DFT results

PET-MAD-S 1.6 (machine-learned potential) gives TiNbCN in No. 164 a lowest optical phonon at the zone centre (negative if imaginary) of 98.04 cm⁻¹.
HSE06 predicts that Zr$_5$TiSn$_2$ in No. 139 (+1.5% shear strain between [001] and [110]) has a lowest optical phonon at the zone centre (negative if imaginary) of 21.36 cm⁻¹.
MACE-MPA-0 (machine-learned potential) predicts that Cu$_2$GaIn$_3$ in No. 115 has a lowest optical phonon at the zone centre (negative if imaginary) of 51.80 cm⁻¹.
MACE-MPA-0 (machine-learned potential) gives Ca5VO6 in C2/m (remark: not the ground state) a lowest optical phonon at the zone centre (negative if imaginary) of 177.8 cm⁻¹.
r²SCAN gives NaKAuAs in No. 40 a lowest optical phonon at the zone centre (negative if imaginary) of 46.72 cm⁻¹.
r²SCAN gives RbK2TlI4 in P2/m a lowest optical phonon at the zone centre (negative if imaginary) of 24.20 cm⁻¹, a mean electronic relative permittivity of 3.158 and a long-wavelength refractive index (mean over directions) of 1.777.
MACE-MPA-0 (machine-learned potential) gives Hf2CuAs4 in P-4m2 a lowest optical phonon at the zone centre (negative if imaginary) of 67.34 cm⁻¹.
PET-OMat-S (machine-learned potential) predicts that BaIr$_2$Cu in No. 160 has a lowest optical phonon at the zone centre (negative if imaginary) of 49.44 cm⁻¹.
GGA-PBEsol predicts that Hf$_2$CrIn in No. 123 (remark: doubtful: differences from other cells or methods may come from unequal k-meshes, smearings or other settings) has a lowest optical phonon at the zone centre (negative if imaginary) of 84.91 cm⁻¹.
GGA-PBEsol gives Ge$_4$SSe$_2$Te in No. 99 a lowest optical phonon at the zone centre (negative if imaginary) of -104.3 cm⁻¹.
r2SCAN+D4 predicts that Ba2Lu2O5 in P4/mmm (+3% biaxial strain in the (001) plane, other dimensions held) has a lowest optical phonon at the zone centre (negative if imaginary) of -38.32 cm⁻¹, a mean electronic relative permittivity of 3.965, a long-wavelength refractive index (mean over directions) of 1.991 and a birefringence (extraordinary less ordinary index) of 0.034.
PET-OMat-S (machine-learned potential) gives Sr2IrRuFe2Si4 in C222 a lowest optical phonon at the zone centre (negative if imaginary) of 117.9 cm⁻¹.
r²SCAN gives InGaO$_3$ in No. 161 a lowest optical phonon at the zone centre (negative if imaginary) of 139.1 cm⁻¹, a mean lattice thermal conductivity at 300 K of 10.75 W/(m K), a lattice thermal conductivity across the c axis at 300 K of 10.58 W/(m K), a lattice thermal conductivity along the c axis at 300 K of 11.09 W/(m K) and a mean lattice thermal conductivity at 300 K with a single isotope of each element of 10.78 W/(m K).
PET-OMat-S (machine-learned potential) gives Mg$_3$Rh$_2$Ir in No. 65 a lowest optical phonon at the zone centre (negative if imaginary) of 36.81 cm⁻¹.
SevenNet-0 (machine-learned potential) gives PbCrF$_6$ in No. 148 (remark: doubtful: it relaxed to a cell whose proportions differ from the given one's by over 8%) a lowest optical phonon at the zone centre (negative if imaginary) of 62.84 cm⁻¹.
GGA-PBEsol predicts that VRh$_2$Pt in No. 123 has a lowest optical phonon at the zone centre (negative if imaginary) of 107.8 cm⁻¹, a resistivity from phonons at 300 K (in the basal plane) of 17.94 μΩ cm, a resistivity from phonons at 300 K (along c) of 19.62 μΩ cm, an electron-phonon coupling constant λ of 0.392 and an electrons' mean free path at 300 K of 5.482 nm.